formula & case & functional & remark & result \\
\hline
a-In-Zn-O (In:Zn = 2:1) containing an H_i defect & charge +1, hydroxyl O bonded to In at 2.13 and 2.16 Å, next O at 1.73 Å from H & DFT-r2SCAN & a learned potential made the glass; this method's wavenumbers just missed their lab check & calculated harmonic O-H stretch frequency 3192 1/cm; R_O-H 0.992 Å; net Bader charge of H 0.62 e \\
wurtzite Al0.75Sc0.25N with Zn on 4.17% of the cation sites and Hf on 4.17% of the cation sites & stress-free, one quasi-random Al32Sc12Hf2Zn2N48 cell, single domain & DFT-PBEsol & not checked against measurements & piezoelectric tensor component e$_{33}$ 2.49 C/m2; piezoelectric tensor component e$_{31}$ -0.74 C/m2; piezoelectric tensor component e$_{15}$ -0.29 C/m2; e$_{31}$,f -2.30 C/m2 \\
a free-standing (101) film of 5 cation layers cut from non-polar orthorhombic (Pbcn) HfO2 & indexed on a 4.9 × 5.7 × 5.2 Å cell, bare & r2SCAN+rVV10 & not checked against measurements; the k-mesh can miss a band edge & E$_{vac}$ − E$_{VBM}$ averaged over both surfaces 6.35 eV; electron affinity averaged over both surfaces 2.13 eV; theoretical bandgap energy (counting any surface states) 4.22 eV \\
elementary step Mo(NH)Br$_2$* → Mo(HBr)NBr* on β-Mo$_2$N(001) with Mo/N termination & - & rev-vdW-DF2 & this method missed its lab check & activation energy (E$_a$) relative to the adsorbed reactant state 2.43 eV \\
second transition state in the aqueous cleavage of the Si-O bond of Si(OH)2-O in the ring Si(OH)2O(Si(OH)2O) (a cluster model of strained SiO2) by water & 3 further explicit waters, in pure water, associative path; at this point: H transfer & B3LYP-D4/C-PCM & - & Si-O bond distance (bond to the leaving group) 1.833 Å; magnitude of the unstable-mode frequency 551 1/cm \\
reaction SnCl(NH$_2$)$_3$(g) + e⁻ → Sn(NH$_2$)$_3$⁺(g) + Cl(g) + 2e⁻ & - & PBE0-D3(BJ)//ωB97X-D3(BJ) & not checked against measurements; a structure keeps a stray imaginary mode & thermochemical threshold E$_{th}$(0 K) 10.47 eV \\
clean α-Al$_2$O$_3$(0001) slab & reacted NbCl5 (split into Cl4Nb (on Al and O) and Cl (on Al)), surface coverage 0.73 nm⁻² & r2SCAN on r2SCAN+rVV10 geometries & other products may be lower & adsorbate-induced VL shift vs. the surface before adsorption 0.86 eV \\
half-Heusler PtMgSb & at the r2SCAN equilibrium geometry & LAK & - & ⟨v$_F$⟩ 9.40 ×10⁵ m/s \\
gas-phase ion-pair formation e⁻ + Mo(NtBu)(NH2)2 → Mo(NH2)2⁻ + NtBu⁺ (rearranged) + e⁻ & - & r2SCAN-D4//ωB97X-D3(BJ) & not checked against measurements; the double hybrid and the other functionals disagree; a ground state's spin is unsure & thermochemical threshold E$_{th}$(0 K) 9.94 eV \\
Al(CH$_3$)$_3$Cl* → Al(CH$_3$)$_3$* + Cl* on the Al-terminated Al$_3$Ti(110) surface & - & optB88-vdW//rev-vdW-DF2 & this method puts whole depositions too far uphill & reaction energy at infinite separation of the adsorbed species -0.13 eV \\
bilayer of PtSSe (S-Pt-Se from the bottom) on H-MoTe2 midway between AbA BcA and AbA CaB stacking & registry given bottom first, anions in caps, strained to a shared lattice constant a & r2SCAN+rVV10 & not checked against measurements & total energy relative to the AbA BcA stacking configuration 32.38 meV per unit cell; van der Waals gap (distance between facing atomic planes) 3.300 Å; electrostatic potential difference (vacuum above minus vacuum below) 411.0 mV \\
asymmetric 50.1° grain boundary (2 -3 0)/(-2 8 -7) (Σ39) in fluorite NiSi2 & - & RPBE & not checked against measurements; a lower structure may exist; may depend on the cell's size & γ$_{GB}$ 0.91 J/m^2 \\